Calculated properties

Pr8Ni4O17 [C2], element: O / r2SCAN+U, harmonic / square root of the one-axis MSD of oxygen atoms at 298 K calculated with r²SCAN+U: 0.092 Å